{"compound": "ReMo₂Se₄Te₂", "space_group": "P3m1, trigonal", "method": "LDA", "net magnetization [μ_B/atom]": 0.00}
{"compound": "FeTaNbO₆", "space_group": "Cm, monoclinic", "system": "spiral magnetic structure, 120° turn angle", "method": "PBEsol+U", "net magnetization [μ_B/atom]": 0.00}
{"compound": "NpS₂", "space_group": "P4/nmm, tetragonal", "method": "WC", "net magnetization [μ_B/atom]": 1.17}
{"compound": "NpN", "space_group": "Fm-3m", "method": "r2SCAN+SOC", "net magnetization [μ_B/atom]": 1.46, "expt.": "saturation moment per atom = 0.7 μB (NaCl type, extrapolated to 0 K)"}
{"compound": "CrS", "space_group": "P6₃/mmc, hexagonal", "system": "using the CrSe cell parameters", "method": "MS0", "net magnetization [μ_B/atom]": 2.00}
{"compound": "CuCrO₂", "space_group": "P6₃/mmc, hexagonal", "system": "up-up-down-down spin configuration", "method": "DD-PBE0", "net magnetization [μ_B/atom]": 0.00}
{"compound": "TiFeN", "space_group": "P4/nmm", "system": "spins up-up-down-down", "method": "AM05", "net magnetization [μ_B/atom]": 0.00}
{"compound": "Sc₄Mn₂Fe₂Si₃Ge", "space_group": "Pm, monoclinic", "system": "+3% (010) biaxial strain, out-of-plane dimension fixed", "method": "HSE06", "net magnetization [μ_B/atom]": 1.11}
{"compound": "Sr₂FeNbO₆", "space_group": "Fm-3m, cubic", "method": "WC", "net magnetization [μ_B/atom]": 0.15}
{"compound": "NiCo₆Pt", "space_group": "P-6m2, hexagonal", "method": "LDA", "net magnetization [μ_B/atom]": 1.32}
{"compound": "MoRu6Co3", "space_group": "P3m1", "system": "+3% biaxial strain in the (10-10) plane, other dimensions held", "method": "HSE06", "net magnetization [μ_B/atom]": 0.69}
{"compound": "Mn₂Zn₂N", "space_group": "P4/mmm, tetragonal", "method": "LDA", "remark": "doubtful", "net magnetization [μ_B/atom]": 0.79}
{"compound": "Gd₂CN₂O₂", "space_group": "P-3m1, trigonal", "system": "+1.5% (0001) biaxial strain, out-of-plane dimension fixed", "method": "HSE06", "net magnetization [μ_B/atom]": 2.00}
{"compound": "Cr₂S₂ClI", "space_group": "Pmm2, orthorhombic", "method": "rev-vdW-DF2", "net magnetization [μ_B/atom]": 1.00}
{"compound": "RuAgF₆", "space_group": "P-31c, trigonal", "system": "at 20 GPa", "method": "LDA", "net magnetization [μ_B/atom]": 0.38}
{"compound": "HfFe6Ge6", "space_group": "P6/mmm", "system": "-0.8% biaxial strain in the (10-10) plane", "method": "PBEsol", "net magnetization [μ_B/atom]": 0.59}
{"compound": "CoSn", "space_group": "Pm-3m, cubic", "method": "r2SCAN", "net magnetization [μ_B/atom]": 0.50}
{"compound": "MgCoIrSn", "space_group": "F-43m, cubic", "system": "using the MgRuIrSn cell parameters", "method": "LDA", "net magnetization [μ_B/atom]": 0.06}
{"compound": "MnNi₃Co₃Pt", "space_group": "P4mm, tetragonal", "method": "r2SCAN", "net magnetization [μ_B/atom]": 1.47}
{"compound": "MgVO3", "space_group": "Cmcm", "system": "-3% biaxial strain in the (010) plane, other dimensions held", "method": "r2SCAN", "net magnetization [μ_B/atom]": 0.20}
{"compound": "MnSn₆", "space_group": "Cmcm, orthorhombic", "method": "LDA", "net magnetization [μ_B/atom]": 0.43}
{"compound": "Zr₂FeNi₉", "space_group": "P4/mmm, tetragonal", "method": "r2SCAN", "net magnetization [μ_B/atom]": 0.44}
{"compound": "Y2CoNi4Si3", "space_group": "P-4m2", "system": "+2% uniaxial strain along [100]", "method": "SOGGA", "net magnetization [μ_B/atom]": 0.21}
{"compound": "Ca2CoZnO6", "space_group": "C2/m", "method": "HSE06", "net magnetization [μ_B/atom]": 0.30}
{"compound": "L10 NiFe", "space_group": "P4/mmm, tetragonal", "method": "PBEsol", "net magnetization [μ_B/atom]": 1.58, "expt.": "Fe0.5Ni0.5 (alloy, Fm-3m): saturation moment per atom = 1.56 μB (single crystal, 300 K, disordered, volume magnetization)"}
{"compound": "Sr₂ZrIrO₆", "space_group": "C2/m, monoclinic", "system": "at 6 GPa", "method": "HSE06", "net magnetization [μ_B/atom]": 0.10}
{"compound": "TiTaMoCo", "space_group": "Imm2, orthorhombic", "method": "r2SCAN+rVV10", "net magnetization [μ_B/atom]": 0.34}
{"compound": "CrPd₂", "space_group": "P2₁/m, monoclinic", "system": "+2.4% (001) biaxial strain, out-of-plane dimension fixed", "method": "PBEsol", "net magnetization [μ_B/atom]": 0.00}
{"compound": "Ti₃Se₄", "space_group": "C2/m, monoclinic", "system": "sheared by +3.6% between the [010] and [001] axes", "method": "HSE06", "remark": "doubtful", "net magnetization [μ_B/atom]": 0.14}
{"compound": "Sc5Co4Ga", "space_group": "P4/mmm", "system": "+2.4% uniaxial strain along [100]", "method": "r2SCAN", "net magnetization [μ_B/atom]": 0.16}
{"compound": "MnSnS₄", "space_group": "P2/m, monoclinic", "system": "FM spin arrangement", "method": "MS2", "net magnetization [μ_B/atom]": 0.50}
{"compound": "NiF₃", "space_group": "Pm-3m, cubic", "system": "using the TiF₃ cell parameters", "method": "PBEsol", "net magnetization [μ_B/atom]": 0.36}